According to r2SCAN meta-GGA, intermetallic Th2V2Fe15 in R-3m, #166 has a site magnetic moment (max.) of 2.81 μB, a net magnetization of 1.38 T and a magnitude of the spin polarisation P at the Fermi energy of 46 %. According to r2SCAN meta-GGA, Cl3Nb2S in C2/m, #12 has a calculated min. direct gap of 0.55 eV.